Simulation summary

transition-state theory on optB88-vdW//r²SCAN+rVV10 (no better than guessing on published processes) run on bare Mo(110) vs. amorphous Si₃N₄, NH₂ and NH densities 4.3 and 4.3 nm⁻², initial uptake of MoCl5 after the inhibitor 2,2,6,6-tetramethyl-3,5-heptanedione (enol) (100 Pa; a layer with a one-molecule gap in each cell wherever it stays), precursor pressure at the surface 10 Pa (remark: r2SCAN+rVV10 missed its lab check on sticking probabilities; first steps on ideal surfaces, not a film's selectivity; one patch of a glass that a learned potential made; the slab has a lower form; this approach missed its lab check on selectivity; uptake on Mo(110) may be too high; uptake on Si3N4 may be too high) finished: lg of the substrate-to-substrate uptake rate ratio, Mo(110) divided by Si₃N₄, T = 250 °C = 0.0, lg of the substrate-to-substrate uptake rate ratio, Mo(110) divided by Si₃N₄, T = 400 °C = 0.0, lg of the substrate-to-substrate uptake rate ratio, Mo(110) divided by Si₃N₄, T = 550 °C = 0.2